Calculated properties

* Rb2TaNbS6 (Imm2): WC (remark: doubtful: it includes the strain energy of another functional's geometry) formation energy -1.0 eV per atom
* C15 MgZn2: HSE06 (remark: doubtful: it includes the strain energy of another functional's geometry) formation energy -0.1 eV per atom; vs experiment: MgZn2 (MgZn2 type (C14), P63/mmc): formation enthalpy -32.7 kJ/mol (298 K)
* TiMoN2 (Amm2): LDA (remark: doubtful: it includes the strain energy of another functional's geometry) formation energy -1.7 eV per atom
* Sr2TlInBrCl5 (P1): LDA (remark: doubtful: it includes the strain energy of another functional's geometry) formation energy -1.9 eV per atom
* LaNiAl3 (I-4m2): r2SCAN formation energy -0.5 eV per atom
* Zr3HfCN3 (P4mm): HSE06 (remark: doubtful: it includes the strain energy of another functional's geometry) formation energy -1.7 eV per atom
* TlNaTeBr4Cl2 (C2): PET-OMAD-S+D3(BJ) (machine-learned potential) (remark: doubtful: it relaxed to a cell whose proportions differ from the given one's by over 8%) formation energy -1.0 eV per atom
* Ag3Cu5 (Cmmm): vdW-DF-cx (remark: doubtful: it includes the strain energy of another functional's geometry) formation energy 0.1 eV per atom
* LiCdGaTe3 (Cm): MACE-MPA-0 (machine-learned potential) formation energy -0.6 eV per atom
* InGa3N2As2 (P3m1): revTPSS (remark: doubtful: it includes the strain energy of another functional's geometry) formation energy 0.0 eV per atom
* barium hexafluoroiridate(IV) (R-3m): LDA formation energy -2.7 eV per atom
* Cd2Mg4S5Se (R3m): PET-OMAD-S (machine-learned potential) formation energy -1.1 eV per atom
* Ba3InO (Pm-3m): HSE06 (remark: doubtful: it includes the strain energy of another functional's geometry) formation energy -1.3 eV per atom
* Sn2HfF8 (C2/m): PET-MAD-S 1.6 (machine-learned potential) (remark: doubtful: it includes the strain energy of another functional's geometry) formation energy -3.1 eV per atom
* HgZn3SeTe3 (Amm2): r2SCAN+D4 formation energy -0.5 eV per atom
* ZrSc2Pt3Pd3In3 (Imm2): GAM formation energy -0.8 eV per atom
* Mg3TaN3 (Cmcm): PET-OMat-S (machine-learned potential) formation energy -0.8 eV per atom
* Na2Al2OSe3 (C2): r2SCAN formation energy -1.6 eV per atom
* GaAl4P3As2 (R3m): MACE-MPA-0 (machine-learned potential) formation energy -0.5 eV per atom
* SnGe3S2Se6 (Pm): HSE06+D3(BJ) formation energy -0.3 eV per atom
* CrIr5 (Cmmm): optB88-vdW (remark: doubtful: it includes the strain energy of another functional's geometry) formation energy -0.1 eV per atom
* CaAlLaAg (P4mm): HSE06 formation energy -0.3 eV per atom
* Ta4CuNi2 (Cmmm): PET-OMat-S (machine-learned potential) formation energy -0.1 eV per atom
* Ti2VC2Si (P-6m2): PBEsol formation energy -0.8 eV per atom
* YLuTa2O8 (C2): SCAN (remark: doubtful: it includes the strain energy of another functional's geometry) formation energy -3.6 eV per atom
* Pt2B (P4/mmm): RPA@PBEsol (remark: doubtful: it includes the strain energy of another functional's geometry) formation energy -0.1 eV per atom
* LaNi2Si (Pmmn): HSE06 formation energy -0.7 eV per atom
* TaNbC2 (R3m): PBEsol formation energy -0.6 eV per atom
* In5Al3N8 (Cm): PET-OMAD-S (machine-learned potential) formation energy -0.5 eV per atom
* Cd2AuAg6Zn3 (C2/m): PET-OMat-S (machine-learned potential) formation energy -0.1 eV per atom
* ScHBr2 (P63/mmc): HSE06+D3(BJ) formation energy -1.7 eV per atom
* Al2TeSSe (Cc): SevenNet-l3i5 (machine-learned potential) formation energy -0.8 eV per atom